First-principles data

[HSE06 on r2SCAN geometries] amorphous form of InGaZnO4, O atom (bonded to 3 In and 1 Zn; 3.12 Å from the defect) at interstitial H (charge +1; as a hydroxyl; nearest metals Ga at 2.4 Å, Ga at 2.5 Å, In at 2.5 Å, In at 2.6 Å and Zn at 3.3 Å) (remark: such values missed their lab check; a learned potential made the glass): quadrupole coupling C_Q of ¹⁷O = 2.99 MHz